We ran DFT-HSE06 on ordered CsK0.5Rb0.5Te3 (Cm) and found that its computed band gap is 1.31 eV.